According to a collision-limit estimate on ωB97M-V//PBE0-D3(BJ), the gas-phase reaction Cu(EtCp) → Cu + EtCp (remark: not checked against measurements) has an upper bound on log10(k∞/s⁻¹) at 200 °C of -7.8, an upper bound on log10(k∞/s⁻¹) at 300 °C of -3.5 and an upper bound on log10(k∞/s⁻¹) at 400 °C of -0.5.

According to r2SCAN ΔSCF on r2SCAN+rVV10 geometries, a surface Ta atom (bonded to 5 N, and to O of the adsorbate; 0.1 Å below the adsorbate-free surface's top heavy atom) beside reacted N2O (split into N2 (on Ta) and O (on Ta)) on bare cubic TaN(100), distorted (coverage 0.65 per nm²) (remark: its lab check passed, but had no case like this; the thin slab distorts; the surface is metastable, as it has a lower form; the slab is probably too thin, so it may be 0.4 eV off; other products may be lower) has a binding energy offset of the tantalum 4f7/2 photoemission peak from the substrate's own peak of 0.65 eV, a Ta 4f7/2 initial-state shift vs. the substrate line of 0.07 eV and a Ta 4f7/2 final-state shift vs. the substrate line of 0.58 eV.

According to r2SCAN ΔSCF, S on O's site next to S on O's site in α-quartz SiO2 (P3221) (charge 0, atom: S with 2 Si at 2.07 to 2.09 Å, part of the defect) (remark: such values missed their lab check, which had only other elements) has a S 2p core-level shift with respect to S_O in the 0 charge state of -0.11 eV, a S 2p initial-state CLS vs. S_O (q = 0) of -0.04 eV and a final-state relaxation contribution to the S 2p BE shift (reference: S on the O sublattice at charge 0) of -0.07 eV.

According to PBE0-D3(BJ)/SMD//B3LYP-D4 with 12 explicit outer waters, [VO(C2HO4)(OH)(H2O)2]⁺(aq) = [VO(C2O4)(OH)(H2O)2](aq) + H⁺(aq) (ligand, in any protonation state: oxalate) (remark: the same calculation in ωB97M-V/SMD missed its lab check; the method's mean absolute error on like measurements is 2.2 log units; a species often fell apart among outer waters) has an acid dissociation constant (pKa) at 25 °C of -7.3.

According to r2SCAN+rVV10, one W atom on free-standing pristine monolayer GaSe (remark: not checked against measurements; the top is a crossing of two electronic states; a trap on the path costs more to leave) has an out-of-plane migration barrier through the layer from the landing site of 0.34 eV.

According to rev-vdW-DF2 on r2SCAN+rVV10 geometries, the reaction Ge-S + HF → Ge-F + H-S of one molecule with one Ge-S bond in non-crystalline GeS2 (single 2.35 Å bond picked for low TS energy, attacked Ge 2-fold coordinated by S, leaving S 2-fold coordinated by Ge, bond angle at that S 83°) (remark: barely checked against measurements; a learned potential made the glass; probably about 0.2 eV too low, to judge by coupled cluster on molecules; the attacked bond doesn't fully break) has a transition-state energy relative to the gas-phase molecule and pristine glass of 0.10 eV and an ETS − E(lowest state of the molecule beside the bond) of 0.31 eV.

At the r2SCAN meta-GGA level, an O atom (bonded to 1 Ga and 2 Zn; 3.12 Å from the defect) at an O vacancy holding one H (charge +1; as H on metal; the missing O was bonded to 1 In and 2 Ga; nearest metals Ga at 1.5 Å, Ga at 2.0 Å, In at 2.5 Å, In at 3.2 Å and Ga at 3.6 Å) in a-InGaZnO4 obtained at a quenching rate of 3 K ps⁻¹ (remark: not checked against measurements; a learned potential made the glass; includes a lasting rearrangement of the glass; without the cell's charged background, about 0.2 eV higher per unit of positive charge; with the core hole its sign may differ) shows an initial-state O 1s core-level binding energy shift relative to the O average in the defect-free film of -0.18 eV and an initial-state O 1s core-level binding energy shift relative to the same atom in the defect-free structure of -0.25 eV.

At the transition-state theory on rev-vdW-DF2//r2SCAN+rVV10 level, the reaction MoCl5 → MoCl4* + Cl* at a full inhibitor layer of pyrrole (bound by pyrrole → C4H4N* + ½ H2; 4.6 per nm²) on bare Mo(110) (1.54 nm² cell, gas at 10 Pa) (remark: not checked against measurements; each molecule is taken to wait as the bound ion; from a constrained structure, not a true saddle; the adsorbed precursor is ionized, so this holds only at about one per cell; the inhibitors move aside, over an unknown barrier; the top may be a constrained point on the way into the layer; with estimated vibrations) shows an Arrhenius Ea of the reaction from the adsorbed state at 400 °C of 1.50 eV, a log10 of the forward rate constant from the adsorbed state (s⁻¹) at 400 °C of 1.1 and a log₁₀ of the forward reaction rate per surface site (s⁻¹) at 400 °C, back reaction ignored of 0.8.

At the RPBE//r2SCAN+rVV10 level, the reaction H* + H* → H2(g) (recombinative desorption) at neighbouring atoms of two dimers in one row (Si-H and Si-H) on H-covered Si(001)-2×1, with one C atom in the nearest like top site that isn't bonded to the site (2.36 nm² cell) (remark: not checked against measurements) shows an energy change of reaction, final state = separated products of 2.07 eV, a reaction energy to the adsorbed products, before desorption of 2.09 eV and an energy of desorption of the gaseous product of -0.02 eV.

According to ωB97X-D3(BJ), gaseous Ge(OH)(OiPr)⁻ (doublet, anion of: hydroxo(isopropoxo)germanium) has an energy of zero-point vibrations of 3.001 eV.

According to PBEsol ΔSCF on r2SCAN+rVV10 geometries, a Cl atom (in ClMoO2; bonded to Mo; accepting an H bond from O) of the adsorbed product of the step O-H* + MoO2Cl2 → O-MoO2Cl* + HCl on hydroxylated MgO(111) substrate with 13.1 × 10¹⁴ bridging OH groups/cm² (surface concentration Γ = 1.09 nm⁻²) (remark: not checked against measurements; the product may have lower forms) has a Cl 2p3/2 core-level shift with respect to Mo-bound Cl in gaseous MoO2Cl2 of -5.11 eV.

According to DD-RSH-CAM, tungsten replacing aluminum in ordered Sc0.125Al0.875N (Cm) (ordered alloy, Wyckoff position 2a, coordinated by 4 N at an average distance of 1.91 Å) has a dNN(W–N) at q = 0 of 2.00 Å, a W dopant offset from the lattice site at q = 0 of 0.26 Å, a dNN(W–N) at q = -1 of 1.98 Å, a W dopant offset from the lattice site at q = -1 of 0.28 Å, a dNN(W–N) at q = -2 of 2.04 Å and a W dopant offset from the lattice site at q = -2 of 0.33 Å.